DFT results

Formula  Symmetry  System  Theory  Remark  Result
rutile TiO2 with 1 B for Ti and 1 interstitial H in 8 formula units  -  lowest arrangement found, stress-free, space group P1, the ideal rutile cell's axes a ≤ b  GGA-PBEsol  not checked against measurements; undoped rutile TiO2 comes out much too soft; includes local shifts around the defects  mean polar displacement of Ti along a 0.001 Å; mean polar displacement of Ti along b 0.030 Å; mean polar displacement of Ti along c 0.078 Å
Ti-substituted Hf0.5Zr0.5O2 (monoclinic, P21/c) with a Ti cation fraction of 6.25%  -  polar-phase (001) in-plane lattice, ε∥ = -2%, this phase in its lowest-energy epitaxial orientation, single quasirandom Hf15Zr15Ti2O64 supercell  r2SCAN meta-GGA  not checked against measurements  mean static permittivity (at fixed strain) 19.2; static permittivity normal to the film (at fixed strain, with its long axis along the film's normal and its twofold axis in the film's plane) 16.1; mean optical permittivity 4.85; lowest principal static permittivity (at fixed strain) 15.6; middle principal static permittivity (at fixed strain) 20.6; highest principal static permittivity (at fixed strain) 21.4
hydroxylated monoclinic ZrO2(-111), with 4.5 bridging OH per nm²  -  reaction O-H* + MoCl5 → O-MoCl4* + HCl at a full inhibitor layer of aniline (bound by aniline + OH* → C6H6N* + H2O; 2.3 per nm²), less one molecule per cell,, 1.33 nm² cell  optB88-vdW//r²SCAN+rVV10  not checked against measurements; its electronic state is in doubt  transition-state energy (relative to the separated reactants) -1.79 eV; activation barrier (from the adsorbed state) 0.60 eV; shift of the transition-state energy by the inhibitor (inhibited less uninhibited surface, each at its best site) 0.08 eV
amorphous multicomponent oxide with In, Ga and Zn cations in a mole ratio of 2:1:1  -  In atom (bonded to 6 O; 3.38 Å from the defect) at an O vacancy holding one H (charge +1; as H on metal; the missing O was bonded to 1 In, 1 Ga and 2 Zn; nearest metals In at 1.9 Å, Zn at 2.0 Å, Zn at 2.1 Å, Ga at 2.2 Å and Ga at 3.6 Å)  r2SCAN meta-GGA  not checked against measurements; a learned potential made the glass; without the cell's charged background, about 0.2 eV higher per unit of positive charge; with the core hole its sign may differ  initial-state In 1s binding-energy shift (relative to its element's mean in the defect-free film) -0.61 eV; initial-state In 1s binding-energy shift (relative to the same atom without the defect) 0.13 eV
gas-phase reaction InMe2(dmp) → InMe2 + dmp  -  dmp: 3-dimethylaminopropyl  a collision-limit estimate on PBE0-D3(BJ)  not checked against measurements  log10 of an upper bound on the high-pressure rate constant in s⁻¹ (200 °C) -12.1; log10 of an upper bound on the high-pressure rate constant in s⁻¹ (300 °C) -6.3; log10 of an upper bound on the high-pressure rate constant in s⁻¹ (400 °C) -2.3
decomposition of chemisorbed or physisorbed CH3CH2CHC to surface-bound CH3CHCHC and H on Co/Si-terminated CoSi(100)  -  -  rev-vdW-DF2  not checked against measurements  reaction energy (each species adsorbed separately) 0.10 eV
SiF4/hydroxylated bixbyite Y2O3(111), bridging OH density 3.1 nm⁻²  -  molecular adsorption, coverage 0.52 nm⁻²  ωB97M-V//r²SCAN+rVV10  not checked against measurements  adsorption energy (negative if bound) -2.59 eV
amorphous In-Zn oxide (In:Zn = 1:5)  -  O atom (bonded to 1 In and 3 Zn at 1.92 to 2.25 Å) (the higher in coupling of 2 such), defect-free, quenched sample 1  LAK on r²SCAN geometries  such values missed their lab check; a learned potential made the glass  quadrupole coupling C_Q of ¹⁷O -1.47 MHz
W(110)/a-Al2O3/W(110)  -  model's 68 O atoms bonded to three Al in the amorphous Al2O3 in a stack  PBEsol on r²SCAN geometries  atoms' shifts narrowly missed their lab check; one small model of the interface; the stack has a lower, rebuilt form; the shift's zero is unsure by a few tenths of an eV  mean initial-state O 1s binding-energy shift (relative to the mean line 3 to 5.5 Å from the metal in the amorphous Al2O3) -0.06 eV; lowest initial-state O 1s binding-energy shift (relative to the mean line 3 to 5.5 Å from the metal in the amorphous Al2O3) -0.66 eV; highest initial-state O 1s binding-energy shift (relative to the mean line 3 to 5.5 Å from the metal in the amorphous Al2O3) 0.66 eV
W  Im-3m  substitutional palladium (Pd_W)  LAK + defect scattering theory  -  residual resistivity in the dilute limit 13.7 μΩ cm per at.%
hafnium-doped, cation-deficient Al0.67Sc0.33N, hexagonal BN-like polymorph with planarity enforced, 12.5% dopant and 4.17% compensating vacancies on cation sites  -  fully relaxed, single Al24Sc16Hf6N48 SQS  r²SCAN+rVV10  not checked against measurements  energy relative to the wurtzite phase 38.0 meV per formula unit
amorphous Ga-Zn oxide (Ga:Zn = 1:5)  -  Ga atom (bonded to 4 O at 1.81 to 1.93 Å), defect-free, quenched sample 2  r²SCAN with semicore states  such values missed their lab check; a learned potential made the glass  quadrupole coupling C_Q of ⁷¹Ga -16.8 MHz
Σ19(116)[1-10] symmetric tilt GB in bcc Fe  -  -  GGA-PBEsol  not checked against measurements  work of separation 4.60 J/m²
TiCr2  Fd-3m  -  RPBE + Boltzmann transport  the same calculation in r2SCAN missed its lab check  phonon-limited resistivity at 295 K 16.1 μΩ cm; phonon-limited resistivity at 373 K 21.2 μΩ cm; phonon-limited resistivity at 673 K 40.7 μΩ cm
decomposition of chemisorbed or physisorbed CH3CHNCH3 to surface-bound CH3CNCH3 and H on Al/Sc-terminated Al3Sc(111)  -  -  harmonic transition-state theory on RPBE//rev-vdW-DF2  -  log10 of the forward rate constant in s⁻¹ (200 °C) 8.6; log10 of the forward rate constant in s⁻¹ (300 °C) 9.4; log10 of the forward rate constant in s⁻¹ (400 °C) 9.9; log10 of the backward rate constant in s⁻¹ (300 °C, per site at unit coverages) 7.9; log10 of the reaction probability per collision from the gas (300 °C) -3.9
Ru(0001) with a quarter monolayer of atomic oxygen adsorbed at hcp hollows in a (2×2) arrangement  -  surface Ru atom (bonded to O and 9 Ru, and to F of the adsorbate; 1.2 Å below the adsorbate-free surface's top heavy atom; one of 3 alike) beside reacted NF3 (split into FN (on Ru) and 2 × F (on Ru)), at a coverage of 0.99/nm²  r²SCAN on r²SCAN+rVV10 geometries  other products may be lower  Bader charge of Ru (ground state) 0.39 e; Bader charge of Ru (with the core hole, counting its charge) 0.07 e